Calculated properties

IGZO (P2/m, monoclinic), P replacing O, cation-ordered phase, lowest-total-energy configuration at each defect charge by r2SCAN (remark: not checked against measurements) -> relaxation volume (charge -1, Fermi level at the valence band top) 16.3 Å³, relaxation volume (charge -1, Fermi level at the conduction band bottom) 13.2 Å³, slope of the formation energy with tensile biaxial strain in the (001) plane (charge -1, Fermi level at the valence band top) -165 meV/%, slope of the formation energy with tensile strain under uniaxial stress along [100] (charge -1, Fermi level at the valence band top) -48 meV/%
Ca₅Si₃ (I4/mcm, tetragonal), crystal structure from r2SCAN by LAK + Boltzmann transport with a constant mean free path (remark: not checked against measurements; the structure isn't fully relaxed; its Fermi surface is small, so slight doping could change this greatly) -> transverse orbital magnetoresistance Δρ/ρ (averaged over three axes, with field times mean free path at 100 T nm) 2.7 %, transverse orbital magnetoresistance Δρ/ρ (averaged over three axes, with field times mean free path at 1000 T nm) 120 %, longitudinal orbital magnetoresistance Δρ/ρ (averaged over three axes, with field times mean free path at 100 T nm) 0.51 %, longitudinal orbital magnetoresistance Δρ/ρ (averaged over three axes, with field times mean free path at 1000 T nm) 6.3 %
SiC (F-43m), B on C's site at the coherent twin boundary on (111), a rotation twin, charge -1 by r2SCAN (remark: not checked against measurements) -> segregation energy (on the site nearest the fault plane, negative if bound, from the side of the polar fault on which the guest's energy is lower) 0.102 eV, segregation energy (on the lowest site near the fault, negative if bound, from the side of the polar fault on which the guest's energy is lower) -0.033 eV
Al3Sc, A step (close-packed, with a square microfacet) on the (111) surface, L12 structure, unreconstructed, one layer high, from the vicinal (112) surface with terraces 6.7 Å wide, second lowest-energy edge termination in PBEsol at midway chemical potentials, whose least coordinated atom is Al with 7 neighbours, with 0.33 fewer Sc atoms per period than the crystal and its terraces would have by r²SCAN+rVV10 on rescaled PBEsol geometries (remark: this method missed its lab check) -> step formation energy per period (chemical potentials midway between the pure elements' limits) 900 meV, step formation energy per length (chemical potentials midway between the pure elements' limits) 156.0 meV/Å, step formation energy per period (Al-rich, at pure Al's chemical potential) 575 meV, step formation energy per period (Sc-rich, at pure Sc's chemical potential) 1226 meV
wurtzite cadmium sulfide (P6₃mc, hexagonal), interstitial N, chemical potentials referenced to the elemental phases by r²SCAN+rVV10 with HSE06 band edges (remark: a lower state may be missing; not checked against measurements) -> formation energy with Fermi level in mid gap 3.21 eV, most stable charge with Fermi level in mid gap 1 e
amorphous In-Ga-Zn oxide (In:Ga:Zn = 1:1:4), Zn atom (bonded to 4 O; 3.64 Å from the defect) at an O vacancy holding one H (charge -1; as H on metal; the missing O was bonded to 1 Ga and 2 Zn; nearest metals Zn at 1.6 Å, Zn at 1.7 Å, Zn at 2.1 Å, Zn at 2.2 Å and Zn at 3.3 Å) by r2SCAN (remark: such values missed their lab check; a learned potential made the glass; it may ionize in a larger cell; metals trap two of the electrons, and in HSE06 such forms are almost never as stable as charge +1; includes a lasting rearrangement of the glass) -> quadrupole coupling C_Q of ⁶⁷Zn 19.8 MHz, field-gradient asymmetry η 0.33
the gas-phase dissociative electron attachment e⁻ + GaMe2Ph → GaMePh + CH3⁻ by r²SCAN-D4//ωB97X-D3(BJ) (remark: not checked against measurements) -> thermochemical threshold energy at 0 K 3.16 eV
nickel monosilicide (Pnma, orthorhombic), free-standing (100) nanofilm (thickness 0.77 nm), 12 atomic layers, Si termination top and bottom, bulk-truncated d12(Si–Ni) = 0.87 Å, ordered H adatoms (5.4 nm⁻²) on the top face only, 300 K, I ∥ [010], site-projected within atomic spheres by r2SCAN -> share of the ballistic conductance (layer 6 from the top, Ni) 12.1 %, share of the ballistic conductance (layer 7 from the top, Ni) 10.6 %, share of the ballistic conductance (layer 8 from the top, Si) 3.2 %, share of the ballistic conductance (layer 9 from the top, Si) 2.9 %, share of the ballistic conductance (layer 10 from the top, Ni) 16.2 %, share of the ballistic conductance (layer 11 from the top, Ni) 16.6 %
Ta(NH2)Cl3 adsorbed on N-terminated ε-TaN(10-11) by rev-vdW-DF2 (remark: some starts fell apart, so it may be short-lived) -> net Bader charge on the adsorbate -0.46 e, work function change on adsorption (one adsorbate per 1.12 nm²) 0.30 eV, highest harmonic wavenumber of the adsorbate 3460 cm-1
silicon, B–Fe complex (B_Si–Feᵢ), charge 0, C3v symmetry, local vibrational mode: the highest of 2 found about its light atoms by r2SCAN (remark: further local modes may be missing) -> isotope shift of the harmonic wavenumber (¹⁰B in place of ¹¹B at the defect's B) 26.9 cm-1, isotope shift of the harmonic wavenumber (³⁰Si in place of ²⁸Si at a Si 2.08 Å from the defect's B) -2.3 cm-1
hydroxyl-covered monoclinic HfO₂(001) with 7.6 bridged OH groups per nm², band of the antisymmetric Hf-O stretch of O bonded to three Hf (mixed with the bend of OH bonded to three Hf; skeletal bend at Hf bonded to six O; the highest in wavenumber of 3 such; one mode per cell) at the reacting site after the step O-H* + HfCl4 → O-HfCl3* + HCl, simulation cell of 1.1 nm² by PBEsol (remark: such values missed their lab check in r2SCAN+rVV10; the product may have lower forms) -> harmonic wavenumber 613 cm-1
polar orthorhombic Hf₀.₅Zr₀.₅O₂ (space group Pca2_1) with 12.5% of the cations replaced by La and 12.5% by Ta, zero stress, single Hf₁₂Zr₁₂La₄Ta₄O₆₄ SQS, homogeneous polarization switching via the tetragonal phase by HSE06 on r²SCAN+rVV10 geometries (remark: not checked against measurements; the polar phase is strongly distorted) -> switching barrier 33.0 meV per formula unit
gas-phase reaction Al(N(CH3)2)2(acac) → Al(N(CH3)2)(CH3N)(acac) + CH3, acac: acetylacetonate by ωB97M(2)//PBE0-D3(BJ) (remark: not checked against measurements) -> reaction enthalpy at 298 K 370.3 kJ/mol
gas-phase reaction Zr(NMe2)3(StBu) → Zr(NMe2)3 + StBu by ωB97M(2)//PBE0-D3(BJ) (remark: not checked against measurements) -> bond dissociation enthalpy at 298 K 382.7 kJ/mol
amorphous Ga-Zn-O with Ga:Zn = 5:1, Ga atom (neighbours O at 1.80, 1.85 and 1.89 Å; nearest metal Ga at 2.59 Å; 1.95 Å from the defect) with the most spin in its sphere at an O vacancy holding one H (charge 0; as H on metal; the missing O was bonded to 3 Ga; nearest metals Ga at 1.9 Å, Ga at 1.9 Å, Ga at 2.0 Å, Ga at 3.6 Å and Zn at 3.7 Å) by r2SCAN (remark: not checked against measurements; a learned potential made the glass; this method's Ga and In couplings were 30 to 70% too small in two measured radicals; the isotropic part lacks core polarization; this form is never the stable one in HSE06) -> isotropic ⁶⁹Ga hyperfine coupling 1234 MHz, principal ⁶⁹Ga hyperfine value (smallest in size) 1177 MHz, principal ⁶⁹Ga hyperfine value (middle in size) 1181 MHz, principal ⁶⁹Ga hyperfine value (largest in size) 1342 MHz
HZO (Pc, monoclinic), N–Sr complex (N_O–Sr_Hf), polar orthorhombic phase, Hf and Zr in alternate (001) planes, charge 0, at a 3-fold site of O, C1 symmetry, atom: the defect's N, with 1 O, 1 Hf, 1 Zr and 1 Sr as neighbours by r2SCAN -> single-atom (Einstein) wavenumber (stiffest axis, with all other atoms held) 772 cm-1, single-atom (Einstein) wavenumber (middle axis, with all other atoms held) 606 cm-1, single-atom (Einstein) wavenumber (softest axis, with all other atoms held) 343 cm-1
Zn solute at the (112̄2)[11̄00] STGB in hcp Ru, replacing Ru, 4.23 solute atoms per nm² by PBEsol + Landauer transport (remark: the same calculation in r2SCAN missed its lab check on pure metals' clean boundaries; may not be converged) -> specific resistance added to the clean boundary's 0.235 fΩ m², specific resistance 0.628 fΩ m², mean electron reflection probability 51.2 %, Landauer conductance per area 0.8150 ×10¹⁵ S/m²
an O vacancy in amorphous In-Ga-Zn oxide (In:Ga:Zn = 1:4:1), mean over 8 sites with 3 Ga around the O site by HSE06 (remark: a learned potential made the glass; not checked against measurements; the RPA puts such levels lower in energy; some of its traps are shallow in r2SCAN, and may ionise in a larger cell) -> transition level below conduction band (+2/0, after any downhill hop at each charge) 0.07 eV, transition level below conduction band (+2/0, with both charges kept at one site) 0.39 eV
aluminum nitride, Ce replacing Al, +1 charge state, 1 × 10²⁰ defects per cm³, excluding scattering by free carriers, isotropic average by HSE06 (partly with r²SCAN force constants) + T-matrix and Boltzmann transport (remark: the same calculation in r2SCAN missed its lab check on dopants that give free carriers; the defect's scattering is probably a little low) -> lattice thermal conductivity at 300 K (free paths limited by boundaries to 20 nm) 28.1 W/(m K), lattice thermal conductivity at 300 K (free paths limited by boundaries to 100 nm) 56.1 W/(m K), lattice thermal conductivity at 300 K (free paths limited by boundaries to 1000 nm) 80.8 W/(m K)
tetragonal (P42/nmc) phase of Hf₀.₅Zr₀.₅O₂ with cation-site Sc on 6.25% of cation sites and anion-site F on 3.12% of anion sites, fully relaxed Hf₁₅Zr₁₅Sc₂O₆₂F₂ supercell, one special quasi-random structure by r2SCAN (remark: the same calculation in r2SCAN+rVV10 missed its lab check; the cell is held, and may deform if free) -> mean static permittivity (at fixed strain) 67.4, lowest principal static permittivity (at fixed strain) 18.6, middle principal static permittivity (at fixed strain) 71.2, highest principal static permittivity (at fixed strain) 112.6
gaseous Cr(CO)5(NCMe), NCMe: acetonitrile by PBE0-D3(BJ) -> shortest Cr-C distance (centre to ligand) 1.844 Å, longest Cr-C distance (centre to ligand) 1.888 Å, Cr-N distance (centre to ligand) 2.026 Å, intrinsic atomic orbital charge on the central Cr 0.36 e, Bader charge on the central Cr 1.21 e
bare Cu(111) surface, Cl atom (in Al2Cl5; bonded to 2 Al) of reacted Al2Cl6 (split into Al2Cl5 (on Cu) and Cl (on Cu)), adsorbate coverage of 1.14 per nm² by r²SCAN+rVV10 (remark: other products may be lower) -> shortest bond length Cl-Al 2.28 Å, longest bond length Cl-Al 2.29 Å, height above the adsorbate-free surface's top heavy atom 3.7 Å
carbon (Fd3̄m, cubic), substitutional Bi, dopant-favourable growth limit, (Δμ_Bi, Δμ_C) = (0, 0.12) eV with respect to the elements by r²SCAN with HSE06 band edges (remark: not converged with the cell's size; not checked against measurements) -> formation energy with Fermi level at valence band top (charge +1) 16.37 eV, formation energy with Fermi level at valence band top (charge 0) 20.75 eV, formation energy with Fermi level at valence band top (charge -1) 25.91 eV, formation energy with Fermi level in mid gap 19.02 eV
HNMe2 adsorbed on α-cristobalite SiO2(101) with 4.9 single silanols per nm², coverage 0.61 per nm², intact by RPA@PBEsol//r²SCAN+rVV10 (remark: the same calculation in CCSD(T)-corrected RPA+rSE missed its lab check) -> adsorption energy (negative if bound) -0.73 eV